According to r²SCAN, Mn2Ga3 intermetallic (P4/m, no. 83) has a total magnetic moment per atom of 1.25 μB per atom.
At the HSE06+D3(BJ) level, an isolated sheet of Ti2VSn2S10 (titanium vanadium tin sulfide) (C2/m, no. 12) (1L) shows a total magnetic moment per atom of 0.07 μB per atom.
At the WC level, the (10-11) surface of D019 Fe3Ge (P63/mmc) (12.0 Å film) shows a total magnetic moment per atom of 1.55 μB per atom.
According to r²SCAN, a (100)-oriented slab of ScHfSn intermetallic (t_film ≈ 8 Å, surface ∥ parent {110}_tet, Ti replacing the outermost Sc) has a total magnetic moment per atom of 0.23 μB per atom.
At the GGA-PBEsol level, the (1 1 0) surface plane of ErZn2 intermetallic (Imma, no. 74) (3.7 Å thick layer) shows a total magnetic moment per atom of 0.77 μB per atom.
At the GGA-PBEsol level, the (1 0 0) surface plane of UNiSb2 (uranium nickel antimonide) (P4/nmm, no. 129) (8.6 Å thick layer) shows a total magnetic moment per atom of 0.45 μB per atom.
At the LDA level, a (110) film of TiW2Mn (about 9 Å thick) shows a total magnetic moment per atom of 0.18 μB per atom.
At the HSEsol level, pyrite cobalt disulfide(0 0 1) (5.4 Å thick layer) shows a total magnetic moment per atom of 0.33 μB per atom.
At the GGA-PBEsol level, a (100)-oriented slab of Mn2Pt5Zn intermetallic (~8 Å thick ({110} of the parent cubic lattice), outermost Mn replaced by V) shows a total magnetic moment per atom of 0.75 μB per atom.
According to GGA-PBEsol, FeHgO (iron mercury oxide) (C2/m, no. 12) has a total magnetic moment per atom of 0.97 μB per atom.
At the GGA-PBEsol level, the (1 0 1) surface plane of Ti4NbGa3 intermetallic (I4/mcm, no. 140) (11.2 Å thick layer) shows a total magnetic moment per atom of 0.11 μB per atom.
According to HSE, the (0 0 1) surface plane of Co2Cu2Al intermetallic (I4/mmm, no. 139) (14.2 Å thick layer) (remark: doubtful: the cells may be in different spin or electronic states, so their differences needn't come from the stated change) has a total magnetic moment per atom of 0.62 μB per atom.
At the DD-RSH-CAM level, SrNi2F6 (strontium nickel fluoride) (C2/m, no. 12) shows a total magnetic moment per atom of 0.44 μB per atom.
At the optB86b-vdW level, V2MnBr6 (vanadium manganese bromide) (C2/m, no. 12) (remark: not the ground state) shows a total magnetic moment per atom of 1.22 μB per atom.
At the GGA-PBEsol level, lacunar spinel GaV4Se8(0 0 1) (F-43m, no. 216) (5.0 Å thick layer) (remark: doubtful) shows a total magnetic moment per atom of 0.23 μB per atom.
At the r²SCAN level, Mn6SiGe3 (R3m, no. 160) shows a total magnetic moment per atom of 1.58 μB per atom.
According to r²SCAN, L12 Co3Ta(3 1 1) (6.5 Å thick layer) has a total magnetic moment per atom of 0.68 μB per atom.
According to WC, PbMnTeO6 (P312, no. 149) (remark: not the ground state) has a total magnetic moment per atom of 0.33 μB per atom.
At the HSE level, the (10-10) surface plane of FeAl6Si2 (iron aluminum silicide) (P-62m, no. 189) (5.8 Å thick layer) shows a total magnetic moment per atom of 0.23 μB per atom.
At the HISS level, PrCo2B2 (praseodymium cobalt boride) (I4/mmm, no. 139) shows a total magnetic moment per atom of 0.37 μB per atom. In experiments on it, the saturation moment per atom is 0.6 μB.
At the r²SCAN level, the (11-20) surface plane of Ru3Rh3Co2 intermetallic (R-3m, no. 166) (5.3 Å thick layer) (remark: doubtful) shows a total magnetic moment per atom of 0.93 μB per atom.
According to TM, Mn2AgAsTe4 (I-42m, no. 121) (remark: not the ground state) has a total magnetic moment per atom of 1.24 μB per atom.
At the r²SCAN level, the (0 0 1) surface plane of FeCoNi intermetallic (Pnma, no. 62) (11.2 Å thick layer) (remark: doubtful: the cells may differ in a second way, such as a distortion that only some of them made, so their differences needn't come from the stated change) shows a total magnetic moment per atom of 1.87 μB per atom.
According to r²SCAN, Co4PdPt2Mn2 (C2/m) has a total magnetic moment per atom of 1.77 μB per atom.